DFT results

When PdIrFe2 (space group P4/mmm, No. 123) ((001) biaxial strain, ε∥ = +1.6%, ε⊥ = 0) is calculated with PBE (remark: doubtful), the energy difference ΔE with respect to the unstrained lattice is 8.486 meV per atom.
In experiments on InAs (F-43m), the Poisson's ratio is 0.28 (polycrystal), the microindentation hardness is 3.237 GPa, the longitudinal speed of sound is 4.35 km/s and the transverse speed of sound is 2.35 km/s. In experiments on InAs (sphalerite, F-43m), the Debye temperature is 249 K (0 K). We ran PET-MAD-S 1.6 (machine-learned potential) on wurtzite indium arsenide (space group P63mc, No. 186) and found that its single-crystal elastic constant C44 is 22.56 GPa, its Voigt-Reuss-Hill Poisson ratio ν_VRH is 0.294, its Vickers hardness HV from an empirical formula is 4.055 GPa, its longitudinal wave speed cL in a polycrystal is 4.076 km s⁻¹, its polycrystalline shear wave velocity is 2.201 km s⁻¹ and its θD from elastic constants is 239.7 K.
We ran r2SCAN+D4 on NaAgH2O2 (space group Pm) and found that its computed Eg is 0.00 eV.
When CdI2-type titanium ditelluride is calculated with MS2, the mean density of states in a window of roughly ±0.2 eV centred on EF is 0.414 states/eV per atom and the mean Fermi velocity ⟨vF⟩ is 4.899 10⁵ m/s.
When PtMnAs (space group F-43m, No. 216) (spin-polarized, FM) is calculated with PBE, the computed Eg is 0.00 eV.
When La3In4Cl (space group I4/mcm) (-3% biaxial strain in the (100) plane) is calculated with PBEsol, the length of lattice vector c is 11.29 Å, the crystal density is 7.297 g/cm^3, the nearest-neighbor distance averaged over all atoms is 2.897 Å, the minimum first-shell distance around Cl is 2.823 Å, the longest Cl–X distance (X = first-shell neighbor) is 3.332 Å and the strain along the (100) plane normal is 1.851 %.
When TiPbO4 (space group Cmmm, No. 65) is calculated with LDA (VWN), the computed min. direct gap is 0.837 eV.
We ran GFN1-xTB (tight binding) on Mo3TaS8 (space group P-6m2, No. 187) (remark: doubtful: it relaxed to a cell whose proportions differ from the given one's by over 8%) and found that its atomic volume is 17.6 A^3/atom.
When SnTi2Ba3O9 (space group Cmmm, No. 65) ([010], [100] shear strain component = +1.12%) is calculated with r2SCAN, the nearest-neighbor distance averaged over all atoms is 2.155 Å, the minimum first-shell distance around O is 1.959 Å and the longest O–X distance (X = first-shell neighbor) is 2.093 Å.
When ordered Ge0.25Si0.75 (space group Cmcm, No. 63) (uniaxial strain ε = +3% along [001]) is calculated with GFN1-xTB (tight binding), the atomic volume is 22.9 A^3/atom.
When alpha-lithium aluminate (pressure: 12 GPa) is calculated with PBE (remark: without LO-TO splitting), the highest phonon wavenumber at q = 0 (without LO–TO splitting) is 736 cm^-1.
We ran PBEsol on PdPtSi (space group F-43m, No. 216) ((001) biaxial strain, ε∥ = +3%, ε⊥ = 0) and found that its mean density of states in a window of roughly ±0.2 eV centred on EF is 0.439 states/eV per atom, its mean Fermi velocity ⟨vF⟩ is 6.863 10⁵ m/s and its mean in-plane stress σ∥ (positive = tensile) is 10.93 GPa.
Experimentally, unstrained GaAs (F-43m) has a band gap of 1.42 eV (300 K, bulk). When gallium arsenide (GaAs) (uniaxial strain ε = +1% along [110]) is calculated with PBEsol0 (remark: doubtful: the step to a band edge, which was taken from another method's bands, may not hold here), the computed Eg is 1.41 eV.
When Cu2PrGd2 (space group R-3, No. 148) is calculated with PBE+U, the ΔHf is -0.10 eV per atom.
We ran r2SCAN on NbSiC2 (space group Pm, No. 6) and found that its atomic volume is 12.3 A^3/atom.
When PbAg4SrO4 (space group C2, No. 5) (-3% equibiaxial strain in (010)) is calculated with HSE06, the computed Eg is 2.77 eV.
We ran r2SCAN+rVV10 on yttrium zirconate pyrochlore (-0.8% equibiaxial strain in (001)) (remark: doubtful) and found that its direction-averaged hole mass mh (harmonic mean) is 0.854 m_e.
We ran PET-OMat-S+D3(BJ) (machine-learned potential) on ZrCl4 (space group P2/c) (-2.4% biaxial strain in the (001) plane) and found that its energy difference ΔE with respect to the unstrained lattice is 2.241 meV per atom and its mean in-plane stress σ∥ (positive = tensile) is -0.584 GPa.
When Na2LiSbO4 (space group P-6m2) is calculated with PBE, the lattice parameter along the a axis is 3.639 Å, the length of lattice vector c is 9.394 Å, the crystal density is 3.678 g/cm^3 and the nearest-neighbor distance averaged over all atoms is 2.086 Å.
We ran PBE on Sn2Cu3Ni3 (space group Pmm2, No. 25) (uniaxial strain ε = +3.6% along [001]) and found that its lattice parameter along the a axis is 4.301 Å, its unit-cell edge length b is 5.351 Å, its length of lattice vector c is 4.809 Å, its crystal density is 9.064 g/cm^3, its nearest-neighbor distance averaged over all atoms is 2.620 Å and its minimum first-shell distance around Ni is 2.583 Å.
When ordered Zr0.5Ti0.5N (space group P4/mmm, No. 123) (+2.25% equibiaxial strain in (100)) is calculated with vdW-DF2, the mean density of states in a window of roughly ±0.2 eV centred on EF is 0.453 states/eV per atom and the mean Fermi velocity ⟨vF⟩ is 6.668 10⁵ m/s.
We ran r2SCAN on an ultrathin sheet of CuAuO4Cl2 and found that its valence band maximum below the vacuum level is 7.13 eV.
When Ge3Hf3N8 (space group P-6, No. 174) (-3% equibiaxial strain in (0001)) is calculated with PBEsol, the effective mass of electrons is 0.31 m_e.
When CuAu-ordered Ga0.5Al0.5As (space group P-4m2, No. 115) is calculated with PBE, the atomic volume is 23.6 A^3/atom.
When ordered TiSi0.5Ge0.5O4 (space group Immm, No. 71) (+0.5% equibiaxial strain in (001)) is calculated with HSE06, the computed min. direct gap is 2.787 eV.
We ran LDA on GeO2 (space group Fm-3m) (at 6 GPa) and found that its mean density of states in a window of roughly ±0.2 eV centred on EF is 0.010 states/eV per atom.
We ran PET-OMat-S (machine-learned potential) on WMo3Te8 (space group Pm) (remark: doubtful: it includes the strain energy of another functional's geometry) and found that its ΔHf is -0.19 eV per atom.
When Zn3LiSbO6 (space group R-3c, No. 167) is calculated with PBEsol, the crystal density is 5.456 g/cm^3, the nearest-neighbor distance averaged over all atoms is 1.982 Å, the lattice parameter along the a axis is 9.138 Å, the length of lattice vector c is 10.63 Å and the ⟨dNN⟩ (Li site, 11-fold coordination) is 2.362 Å.
When MoCrSr2O8 (space group I-4m2, No. 119) is calculated with r2SCAN (remark: doubtful), the atomic volume is 16.2 A^3/atom.
We ran PBEsol on ScRh3Co3P4 (space group Pm) (-3.6% uniaxial strain along [010], other dimensions held) and found that its mean density of states in a window of roughly ±0.4 eV centred on EF is 0.573 states/eV per atom and its σ_uniaxial (tensile > 0) is -13.53 GPa.
Experimentally, unstrained CoAl (Pm-3m) has a Young's modulus of 300 GPa. We ran PBE on B2 CoAl (space group Pm-3m) (on the lattice of CoFe) and found that its Hill shear modulus is 118.2 GPa, its Hill-averaged Young's modulus is 293.0 GPa, its single-crystal elastic constant C11 is 303.6 GPa, its single-crystal elastic constant C12 is 129.9 GPa, its single-crystal elastic constant C44 is 145.2 GPa and its maximum site-projected spin moment is 0.000 μB.
When Mo2WC3 (space group P-6m2, No. 187) (uniaxial strain ε = -2% along [1-100]) is calculated with r2SCAN, the computed Eg is 0.00 eV.